Computed values

- Fe-Co-Ni compound FeCoNi [#44], (100) face, 3.6 Å film: MEAM (force field) specific surface energy 2.18 J m-2
- CsCl-type RbBr [Pm-3m], (110) surface, 8.6 Å film: DFT (PBEsol) specific surface energy 0.17 J m-2